Computed values

* slab model of the monoclinic ZrO2 (-101) surface (P21/c, free-standing, 8 cation layers), pristine surfaces, 2D lattice optimized, areas of the initial as-cut cell: r²SCAN+rVV10 (remark: not checked against measurements) mean cation Bader charge in cation layer 1 (counted from the surface, mean of both faces) 2.59 e, mean cation Bader charge in cation layer 2 (counted from the surface, mean of both faces) 2.66 e, mean cation Bader charge in cation layer 3 (counted from the surface, mean of both faces) 2.67 e, mean cation Bader charge in cation layer 4 (counted from the surface, mean of both faces) 2.67 e
* slab model of the monoclinic Hf0.5Zr0.5O2 (110) surface (P21/c, free-standing, 8 cation layers), hafnium and zirconium occupying alternate planes, 1 H2O added to each face of the 38 Å² cell: r²SCAN+rVV10 (remark: not checked against measurements; sensitive to the arrangement of H) mean cation Bader charge in cation layer 1 (counted from the face with the higher vacuum level) 2.62 e, mean cation Bader charge in cation layer 2 (counted from the face with the higher vacuum level) 2.66 e, mean cation Bader charge in cation layer 3 (counted from the face with the higher vacuum level) 2.66 e, mean cation Bader charge in cation layer 4 (counted from the face with the higher vacuum level) 2.66 e, mean cation Bader charge in cation layer 5 (counted from the face with the higher vacuum level) 2.66 e, mean cation Bader charge in cation layer 6 (counted from the face with the higher vacuum level) 2.66 e
* Pca2_1 HfO2 (111) slab in vacuum (5 cation layers), polar c axis, OH⁻ groups added to the positive face and H⁺ ions to the negative face, 2 of each per 45 Å² surface cell: r²SCAN+rVV10 (remark: not checked against measurements) mean cation Bader charge in cation layer 1 (counted from the polarization's positive face) 2.63 e, mean cation Bader charge in cation layer 2 (counted from the polarization's positive face) 2.66 e, mean cation Bader charge in cation layer 3 (counted from the polarization's positive face) 2.66 e, mean cation Bader charge in cation layer 4 (counted from the polarization's positive face) 2.66 e, mean cation Bader charge in cation layer 5 (counted from the polarization's positive face) 2.63 e